Computed values

When Sc5Co2In4 (Pbam) is calculated with r²SCAN, the ρ is 6.13 g/cc, the energy relative to competing phases is 2 meV per atom, the cohesive energy of the solid is 4.05 eV per atom and the density of states at the Fermi energy is 0.48 per eV per atom.
When Hf6P2N (C2/m, no. 12) is calculated with r²SCAN, the bulk modulus B is 165 GPa.
When Ba2Nb2O7 (C2/m, no. 12) is calculated with G0W0 with spin-orbit coupling, the theoretical VBM–CBM gap is 6.40 eV.
We ran r2SCAN+rVV10 on Sc5HfN4 (C2/m, no. 12) and found that its particle elongation (Gibbs–Wulff construction) is 1.03, its flatness of the Wulff polyhedron is 1.09, its area fraction of the dominant facet family in the Wulff shape is 56 %, its weighted surface energy of the Wulff shape is 1.548 J m-2, its nanoparticle formation energy (size 5 nm) is -1.575 eV per atom and its sphericity (Wulff construction) is 0.83.
When Zr5NiSn3 (P6_3/mcm, no. 193) is calculated with r²SCAN, the magnetic moment is 0.00 μ_B/atom.
When Ni3Cu (I4/mmm, no. 139) is calculated with r²SCAN, the bulk modulus B is 205 GPa.
When the (010) face of DyMgCo (Cmcm, no. 63) is calculated with r²SCAN, the electron work function is 3.66 eV.
We ran r²SCAN on a neutral selenium vacancy (V_Se) in Al5As3Se3 (Pmm2, no. 25) (in the selenium-rich limit) and found that its defect formation energy is 2.74 eV.